Au8SnSi (space group P-42m) / DFT (PBEsol) / calculated band gap 0.00 eV